Relaxed structures from a DFT study of these cases:
- a (110) superlattice of perovskite CaTiO3 and CaZrO3; 1 and 1 cation planes in turn, stress-free
- perovskite CaZrO3; stress-free

They can include metastable forms, forms that only their symmetry keeps from distorting, and reference structures, such as a clean host or a free molecule. Many lattices were held, and may come from another functional. Learned potentials proposed many of the starting structures, and made any amorphous part.

A crystal, started in the perovskite structure (Ca2TiZrO6), loosely relaxed in PBEsol with the lattice free:
{"group": "P2_1", "cell": {"a": 7.774, "b": 7.752, "c": 7.953, "beta": 91.82}, "sites": [["Ca", "2a", 0.0262, 0.4912, 0.9713], ["Ca", "2a", 0.0303, 0.4922, 0.4778], ["Ca", "2a", 0.466, 0.0031, 0.0166], ["Ca", "2a", 0.4796, 0.0013, 0.5335], ["O", "2a", 0.0084, 0.2015, 0.3072], ["O", "2a", 0.0087, 0.3016, 0.7075], ["O", "2a", 0.1865, 0.4918, 0.223], ["O", "2a", 0.1981, 0.2014, 0.0127], ["O", "2a", 0.2011, 0.8038, 0.9986], ["O", "2a", 0.2193, 0.0102, 0.6905], ["O", "2a", 0.2828, 0.4925, 0.8197], ["O", "2a", 0.2985, 0.3032, 0.5127], ["O", "2a", 0.3023, 0.6994, 0.501], ["O", "2a", 0.3146, 0.0096, 0.286], ["O", "2a", 0.4893, 0.303, 0.2045], ["O", "2a", 0.4927, 0.2029, 0.8018], ["Ti", "2a", 0.2446, 0.2463, 0.2336], ["Ti", "2a", 0.2552, 0.2568, 0.7314], ["Zr", "2a", 0.2501, 0.7518, 0.2502], ["Zr", "2a", 0.2506, 0.7493, 0.7497]]}

A crystal, started in the perovskite structure (Ca2TiZrO6), relaxed in r2SCAN+rVV10 with the lattice free:
{"group": "P2_1/c", "cell": {"a": 7.785, "b": 7.951, "c": 10.863, "beta": 134.18}, "sites": [["Ca", "4e", 0.0453, 0.7416, 0.0336], ["Ca", "4e", 0.4467, 0.2403, 0.98], ["O", "4e", 0.0308, 0.2333, 0.2146], ["O", "4e", 0.1977, 0.046, 0.4907], ["O", "4e", 0.2008, 0.0602, 0.9936], ["O", "4e", 0.2832, 0.5647, 0.7935], ["O", "4e", 0.286, 0.5399, 0.2961], ["O", "4e", 0.4657, 0.7485, 0.1827], ["Ti", "4e", 0.002, 0.0144, 0.2441], ["Zr", "4e", 0.4975, 0.5021, 0.7513]]}

A crystal, started in the perovskite structure (Ca2TiZrO6), relaxed in LDA with the lattice free:
{"group": "P2_1/c", "cell": {"a": 7.701, "b": 7.846, "c": 10.73, "beta": 134.09}, "sites": [["Ca", "4e", 0.0478, 0.741, 0.0351], ["Ca", "4e", 0.4435, 0.2395, 0.979], ["O", "4e", 0.0322, 0.2345, 0.2143], ["O", "4e", 0.1968, 0.0476, 0.4906], ["O", "4e", 0.1999, 0.0625, 0.9937], ["O", "4e", 0.2833, 0.568, 0.794], ["O", "4e", 0.2873, 0.5404, 0.2973], ["O", "4e", 0.4627, 0.7483, 0.179], ["Ti", "4e", 0.002, 0.0132, 0.2441], ["Zr", "4e", 0.4969, 0.5023, 0.7512]]}

A crystal, started in the perovskite structure (Ca2TiZrO6), relaxed in PBEsol with the lattice free:
{"group": "P2_1", "cell": {"a": 5.425, "b": 7.929, "c": 5.58, "beta": 90.03}, "sites": [["Ca", "2a", 0.0137, 0.0088, 0.946], ["Ca", "2a", 0.476, 0.0068, 0.4545], ["O", "2a", 0.1023, 0.4919, 0.4701], ["O", "2a", 0.1936, 0.8014, 0.2122], ["O", "2a", 0.1986, 0.1962, 0.2187], ["O", "2a", 0.283, 0.1957, 0.7038], ["O", "2a", 0.2848, 0.8045, 0.6963], ["O", "2a", 0.3982, 0.5017, 0.9646], ["Ti", "2a", 0.0117, 0.2729, 0.5007], ["Zr", "2a", 0.4987, 0.7534, 0.9975]]}
